| Compound | Symmetry | System | Method | Remark | Result |
|---|---|---|---|---|---|
| reaction SiN(CH3)2* + H* → HN(CH3)2* + Si* on Si/Ti-terminated Ti5Si3(0001) | - | - | RPBE//rev-vdW-DF2 | the program warned about an electronic state; the saddle is only one stage's, and another may be higher; a much lower path may exist; DFT didn't follow the whole path | barrier height from the separately adsorbed reactants 2.33 eV |
| a-InGaZnO₄ (cooling rate 270 K/ps) | - | O atom (bonded to 2 In and 2 Ga; 3.29 Å from the defect) at an O vacancy holding one H (charge -1; as H on metal; the missing O was bonded to 1 In, 1 Ga and 2 Zn; nearest metals Ga at 1.7 Å, Zn at 1.9 Å, In at 2.1 Å, Zn at 2.2 Å and Zn at 3.4 Å) | r²SCAN | not checked against measurements; a learned potential made the glass; metals trap two of the electrons, and in HSE06 such forms are almost never as stable as charge +1; without the cell's charged background, about 0.2 eV higher per unit of positive charge; with the core hole its sign may differ | initial-state O 1s core-level shift (CLS) from the mean O binding energy in the defect-free film 0.28 eV; initial-state ΔBE(O 1s) vs. the same atom without the defect -0.27 eV |
| planar-constrained hexagonal h-AlN with 8.33% of the cations replaced by Ca and 8.33% by Hf | - | epitaxially strained to the (0001) plane of the wurtzite phase at 0% biaxial strain, single Al₄₀Ca₄Hf₄N₄₈ SQS | r²SCAN | not checked against measurements | energy relative to the wurtzite film 369.7 meV per formula unit |
| PF₃-precovered Ru(0001) (2.9 PF₃ per nm²) with adsorbed CHOH | - | 1.02 nm² surface supercell | RPBE//rev-vdW-DF2 | the same calculation in rev-vdW-DF2 missed its lab check on clean surfaces; an adsorbed state may be short-lived | formation energy w.r.t. CH₄(g) + H₂O(g) + H₂(g) 2.06 eV |
| cyclo-CH₂CHCHCHCHCH_ads at the Rh(100) surface | - | - | optB88-vdW//rev-vdW-DF2 | the same calculation in rev-vdW-DF2 missed its lab check | formation energy w.r.t. CH₄(g) + H₂(g) 3.81 eV |
| α-cristobalite SiO2(101) with 4.9 single silanols per nm² | - | band of the symmetric C-H stretch of CH2 bonded to two C (mixed with the C-H stretch of CH bonded to two C and Ir; the higher in wavenumber of 2 such; 2 modes per cell) at the reacting site after the step O-H* + Ir(EtCp)(cod) → O-Ir(cod)* + EtCpH (cod = 1,5-cyclooctadiene), 1.6 nm² cell | r2SCAN+rVV10 | such values missed their lab check in r2SCAN+rVV10; the product may have lower forms | mean harmonic wavenumber weighted by IR intensity 3032 cm^-1; Morse-estimated fundamental ν01 2900 cm^-1; harmonic frequency ω of the deuterated analog (D for H) 2206 cm^-1 |
| cleavage of Si₃H₈* into SiH₃SiH₂SiH₂* + H* on a CoSi₂(111) slab terminated by Si and pre-covered by 6.3 CH₂CHCH₂ per nm² | - | 1.12 nm² surface supercell | harmonic transition-state theory on r2SCAN+rVV10//rev-vdW-DF2 | the same calculation in rev-vdW-DF2 missed its lab check on clean surfaces' barriers; the surface itself rearranges; the layer rearranges into a higher form than its reference, and a lower one may exist; an adsorbed state may be short-lived; the barrier may be too high, as the path starts above the reactants' lowest state; the search may have missed a lower arrangement of the layer; a lower path may have been missed; only an estimate, as no saddle converged | log10 of the reverse reaction rate per site in s⁻¹ at unit coverages and 300 °C 8.6 |
| ligand-exchange intermediate for WH₂(O)Cl₂(g) + BH₃(g) → WH₃(O)Cl(g) + BH₂Cl(g) | - | singlet, with both the reactant and the product bonds | PBE0-D3(BJ)//ωB97X-D3(BJ) | not checked against measurements | ΔH(298 K) relative to separated reactants -101.6 kJ mol⁻¹ |
| Si/Ti-terminated C54-TiSi₂(131) slab with P in a subsurface interstitial position | - | a < b < c convention, 1.4 P nm⁻², most stable subsurface site at depth ≤ 2.15 Å | rev-vdW-DF2 | a host atom moved far off its site; metastable, as a structure with a displaced host atom lies over 1 eV lower | frozen-host frequency of the lowest-lying of the three vibrational modes of the phosphorus atom 171 cm^-1; middle of three vibrational eigenfrequencies with only the P atom free to move 205 cm^-1; largest of the three phosphorus vibration frequencies in the rigid-lattice approximation 421 cm^-1 |
| the reactant complex of the gas-phase ligand exchange SnH2(CH3)2 + BH3 → SnH3(CH3) + BH2CH3 | - | singlet | ωB97X-D3(BJ) | - | length of the Sn–C bond that is cleaved in the reaction 2.11 Å; MBO of the Sn–C bond that breaks in the reaction 1.08; length of the B–H bond that is cleaved in the reaction 1.29 Å; MBO of the B–H bond that breaks in the reaction 0.58; separation of the tin and hydrogen atoms between which the reaction forms a bond 1.92 Å; Sn-H Mayer bond order (bond formed by the reaction) 0.36 |
| tetragonal Ba₅Sn₄O₁₃ | I4/mmm, No. 139 | - | DFT-LDA | - | ε(0) (at 0 K) 19.4 |
| bixbyite diindium trioxide | - | Mg-for-In substitution paired with an In vacancy defect (Mg_In–Vac_In), at In sites with 6 O neighbors (average 2.18 Å) and 6 O neighbors (average 2.19 Å), spin moment 4 μB in the +2 charge state and 3 μB in the +1 charge state | r²SCAN | the same atoms are lower as another defect; one charge would lose its carrier to a band; from an extrapolated curve; such barriers missed their lab check, and real ones can be far lower | classical electron-capture energy barrier from the crossing of the configuration-coordinate curves, initial charge +2 0.92 eV; nonradiative electron capture barrier in the Marcus approximation, charge state +2 before capture 1.42 eV |